Relaxed structures from a DFT study of Hf at the Σ17 (410)[001] symmetric tilt grain boundary in fcc Cu

They can include metastable forms and reference structures, such as a clean host or a free molecule. Learned potentials proposed many of the starting structures, and made any amorphous part.

A slab (Cu161Hf), relaxed in r2SCAN with the first 27 atoms held:
162
Lattice="5.3635 -7.3714 0 5.3635 7.3714 0 0 0 35.94" pbc="T T F"
Cu 3.577 -2.036 16.774
Cu 7.152 -2.036 16.774
Cu 5.364 5.335 16.774
Cu 1.789 -0.191 17.088
Cu 5.364 -0.191 17.088
Cu 8.94 -0.191 17.088
Cu 5.364 -5.777 17.466
Cu 3.577 1.594 17.466
Cu 7.152 1.594 17.466
Cu 3.577 -4.198 18.611
Cu 7.152 -4.198 18.611
Cu 1.789 -2.352 18.621
Cu 5.364 -2.352 18.621
Cu 8.94 -2.352 18.621
Cu 3.577 -0.542 18.62
Cu 7.152 -0.542 18.62
Cu 5.364 3.173 18.611
Cu 5.364 6.829 18.62
Cu 5.364 -5.769 19.77
Cu 3.577 1.602 19.77
Cu 7.152 1.602 19.77
Cu 1.789 -0.186 20.148
Cu 5.364 -0.186 20.148
Cu 8.94 -0.186 20.148
Cu 3.577 -2.028 20.471
Cu 7.152 -2.028 20.471
Cu 5.364 5.343 20.471
Cu 5.374 -6.483 6.426
Cu 3.623 0.641 6.448
Cu 7.127 0.638 6.446
Cu 1.923 2.364 6.829
Cu 5.376 2.384 6.837
Cu 8.825 2.36 6.83
Hf 5.369 -3.164 6.934
Cu 3.595 4.142 7.226
Cu 7.156 4.139 7.227
Cu 5.376 5.889 7.601
Cu 3.486 -1.473 7.659
Cu 7.259 -1.475 7.657
Cu 5.375 0.13 8.019
Cu 1.759 0.224 8.035
Cu 8.988 0.221 8.035
Cu 5.375 -5.346 8.527
Cu 3.623 1.956 8.528
Cu 7.128 1.954 8.529
Cu 3.572 -3.641 8.927
Cu 7.176 -3.639 8.925
Cu 5.374 3.726 8.927
Cu 1.763 -1.917 9.382
Cu 5.374 -1.94 9.36
Cu 8.985 -1.916 9.381
Cu 3.58 -0.196 9.824
Cu 7.167 -0.199 9.823
Cu 5.374 7.187 9.815
Cu 1.806 1.538 10.233
Cu 8.942 1.537 10.234
Cu 5.373 1.519 10.251
Cu 5.374 -4.1 10.669
Cu 3.598 3.264 10.68
Cu 7.147 3.263 10.68
Cu 3.574 -2.371 11.102
Cu 7.172 -2.372 11.104
Cu 5.372 4.992 11.123
Cu 1.789 -0.629 11.55
Cu 8.956 -0.63 11.549
Cu 5.372 -0.64 11.555
Cu 5.371 -6.26 11.989
Cu 3.582 1.102 11.996
Cu 7.159 1.102 11.995
Cu 3.582 -4.539 12.413
Cu 7.159 -4.539 12.415
Cu 5.371 2.824 12.432
Cu 5.37 -2.812 12.833
Cu 3.582 4.56 12.841
Cu 7.157 4.561 12.842
Cu 3.58 -1.081 13.27
Cu 7.159 -1.08 13.27
Cu 5.37 6.296 13.278
Cu 1.792 0.668 13.722
Cu 5.368 0.665 13.724
Cu 8.945 0.668 13.72
Cu 5.368 -4.956 14.172
Cu 3.577 2.415 14.175
Cu 7.159 2.414 14.175
Cu 3.581 -3.241 14.588
Cu 7.154 -3.239 14.587
Cu 5.367 4.134 14.589
Cu 1.793 -1.538 15.008
Cu 5.367 -1.539 15.005
Cu 8.94 -1.536 15.008
Cu 5.366 -7.163 15.418
Cu 3.579 0.207 15.416
Cu 7.153 0.207 15.415
Cu 1.789 2.021 15.882
Cu 5.366 2.022 15.884
Cu 8.942 2.02 15.883
Cu 5.365 -3.647 16.422
Cu 3.577 3.724 16.421
Cu 7.153 3.723 16.421
Cu 5.365 -3.642 20.822
Cu 3.577 3.729 20.822
Cu 7.152 3.73 20.822
Cu 1.789 2.025 21.356
Cu 5.365 2.025 21.357
Cu 8.941 2.025 21.355
Cu 5.365 -7.158 21.819
Cu 3.577 0.213 21.819
Cu 7.153 0.213 21.819
Cu 1.789 -1.532 22.236
Cu 5.365 -1.532 22.237
Cu 8.94 -1.532 22.236
Cu 3.577 -3.234 22.648
Cu 7.152 -3.234 22.649
Cu 5.365 4.138 22.648
Cu 5.365 -4.951 23.064
Cu 3.577 2.421 23.064
Cu 7.154 2.421 23.064
Cu 1.791 0.673 23.515
Cu 5.367 0.673 23.515
Cu 8.942 0.673 23.515
Cu 3.58 -1.072 23.968
Cu 7.156 -1.072 23.967
Cu 5.368 6.299 23.967
Cu 5.369 -2.805 24.405
Cu 3.581 4.567 24.403
Cu 7.157 4.567 24.403
Cu 3.582 -4.526 24.816
Cu 7.158 -4.525 24.816
Cu 5.37 2.846 24.816
Cu 5.37 -6.253 25.243
Cu 3.583 1.118 25.243
Cu 7.158 1.118 25.243
Cu 1.795 -0.625 25.692
Cu 5.371 -0.625 25.692
Cu 8.947 -0.625 25.692
Cu 3.582 -2.361 26.141
Cu 7.159 -2.361 26.141
Cu 5.371 5.01 26.141
Cu 5.371 -4.08 26.574
Cu 3.583 3.292 26.573
Cu 7.159 3.292 26.573
Cu 1.795 1.574 26.981
Cu 5.37 1.574 26.981
Cu 8.946 1.574 26.981
Cu 3.582 -0.178 27.397
Cu 7.159 -0.178 27.398
Cu 5.37 7.193 27.398
Cu 1.794 -1.971 27.905
Cu 5.37 -1.971 27.904
Cu 8.946 -1.971 27.904
Cu 3.582 -3.679 28.324
Cu 7.159 -3.679 28.323
Cu 5.371 3.692 28.325
Cu 5.37 -5.403 28.68
Cu 3.583 1.968 28.68
Cu 7.157 1.968 28.68
Cu 1.795 0.254 29.069
Cu 5.371 0.255 29.069
Cu 8.946 0.255 29.07
Cu 3.582 -1.432 29.457
Cu 7.158 -1.432 29.457
Cu 5.37 5.94 29.459
